First-principles data

| Formula | Symmetry | System | Theory | Remark | Result |
|---|---|---|---|---|---|
| ordered MoS0.5Te1.5 | P3m1 | P on the S site (P_S) (site 2 of 2), 1 in 6 | rVV10 | - | computed gap between filled and empty levels 0.000 eV |
| Mg5In (100) | Amm2 | 8.1 Å film | r2SCAN+SOC | doubtful: it includes the strain energy of another functional's geometry | surface energy 0.7 J/m² |
| Mn3C2 | R-3c | (0001) surface, 4.4 Å film | DFT (r2SCAN) | - | surface energy 2.3 J/m² |
| Hg2Zn2SeTe3 | Pm | neutral Zn vacancy (V_Zn) (site 2 of 4), 32-atom cell, from the pure elements | DFT (r2SCAN) | - | formation energy 2.2 eV |